Simulation summary

At the r2SCAN level, cubic Sc3Pb (No. 221) shows a density of states within about 0.2 eV of the Fermi level of 2.170 states/eV per atom and a mean Fermi velocity of 1.850 10⁵ m/s. According to r2SCAN, Co2RhNi3Mg6 (Immm) (+2% biaxial strain in the (001) plane, other dimensions held) has a density of states within about 0.4 eV of the Fermi level of 0.679 states/eV per atom, an energy relative to the unstrained cell of 8.477 meV/atom and a mean in-plane stress, positive in tension of 4.652 GPa. At the HSE06 level, B20 CoGe (No. 198) shows an energy of formation of 0.08 eV/atom. At the PBEsol level, trigonal Ca2PbTe3 (No. 164) shows a lowest optical phonon at the zone centre (negative if imaginary) of 51.77 cm⁻¹, a mean lattice thermal conductivity at 300 K of 2.183 W/(m K), a lattice thermal conductivity across the c axis at 300 K of 2.249 W/(m K), a lattice thermal conductivity along the c axis at 300 K of 2.051 W/(m K), a mean lattice thermal conductivity at 300 K with a single isotope of each element of 2.209 W/(m K) and a mean electronic relative permittivity of 9.476.